1. Ti2IrPt (No. 123): r2SCAN titanium 3d occupation number per atom 2.8, DOS-weighted average of E − EF over occupied Ti 3d states -2.34 eV, iridium 5d occupation number per atom 8.0, DOS-weighted average of E − EF over occupied Ir 5d states -3.29 eV, platinum 5d occupation number per atom 8.8, DOS-weighted average of E − EF over occupied Pt 5d states -4.31 eV
2. Ca3Rh2Zn4 (No. 12): r2SCAN elastic stiffness constant C11 77.9 GPa, elastic stiffness constant C12 45.5 GPa, elastic stiffness constant C13 33.8 GPa, elastic stiffness constant C22 112 GPa, elastic stiffness constant C23 35.6 GPa, elastic stiffness constant C33 101 GPa
3. FrClF4 (No. 71): HSE06 calculated E_gap 5.53 eV
4. Rb4Sm3PuS8 (No. 166): r2SCAN+rVV10 shifted to the HSE06 gap (remark: 4f levels left out) calculated E_onset − Eg 0.30 eV, direct-transition absorption onset at α = 10 × 10⁴ cm⁻¹ 4.40 eV, absorption coefficient at 589 nm from direct transitions 0.00 per μm, ideal PCE at 0.5 μm absorber thickness (direct transitions only) 8.7 %
5. Cs2RbMo3F12 (No. 166): r2SCAN+U average Cs Bader charge 0.95 e, average Rb Bader charge 0.92 e, average Mo Bader charge 2.18 e, average F Bader charge -0.78 e
6. Cu2O(SeO3) (copper oxyselenite) (No. 198): r2SCAN+U V/N 12.8 Å^3/atom
7. TiPd5Sn (No. 123): r2SCAN 400–700 nm absorption cross section per volume of a sphere in water in the small-particle limit 9.6 μm²/μm³, 700–1350 nm absorption cross section per volume of a sphere in water in the small-particle limit 2.2 μm²/μm³
8. La2CoAu (No. 166): r2SCAN Drude plasma frequency 3.24 eV, root-mean-square Fermi velocity 4.93 ×10⁵ m/s, bulk resistivity × electron mean free path 25.0 ×10⁻¹⁶ Ω m², minimum plasma frequency 3.03 eV, maximum plasma frequency 3.61 eV, resistivity × MFP along the best axis 19.5 ×10⁻¹⁶ Ω m²
9. BaSrCa4 (No. 216): r2SCAN V/N 51.3 Å^3/atom
10. Sr3SnBr4F4 (No. 99): r2SCAN + SOC r2SCAN+SOC band gap 3.17 eV
11. ScAsS (No. 129): r2SCAN ε2 at 3 eV excluding the intraband (Drude) term 9.8, ε2 at 5 eV excluding the intraband (Drude) term 9.6
12. Sc2TaIr9 (No. 123): r2SCAN ε2 at 0.5 eV excluding the intraband (Drude) term 70, ε2 at 0.75 eV excluding the intraband (Drude) term 45, ε2 at 1 eV excluding the intraband (Drude) term 44, ε2 at 1.25 eV excluding the intraband (Drude) term 44, ε2 at 1.5 eV excluding the intraband (Drude) term 26, ε2 at 2 eV excluding the intraband (Drude) term 25
13. LaY2In (No. 123): r2SCAN ε2 at 0.5 eV excluding the intraband (Drude) term 23, ε2 at 0.75 eV excluding the intraband (Drude) term 27, ε2 at 1 eV excluding the intraband (Drude) term 29, ε2 at 1.25 eV excluding the intraband (Drude) term 28, ε2 at 1.5 eV excluding the intraband (Drude) term 27, ε2 at 2 eV excluding the intraband (Drude) term 19
14. La2Rh (No. 62): r2SCAN ε2 at 0.5 eV excluding the intraband (Drude) term 63, ε2 at 0.75 eV excluding the intraband (Drude) term 39, ε2 at 1 eV excluding the intraband (Drude) term 32, ε2 at 1.25 eV excluding the intraband (Drude) term 25, ε2 at 1.5 eV excluding the intraband (Drude) term 21, ε2 at 2 eV excluding the intraband (Drude) term 20
15. SrSc2Te4 (No. 63): r2SCAN+rVV10 effective mass of holes in the c direction 0.28 m_0, hole eff. mass (b direction) 0.65 m_0, hole effective mass along the a axis 1.0 m_0
16. Ba3Sn2 (No. 96): HSE06 calculated E_gap 0.75 eV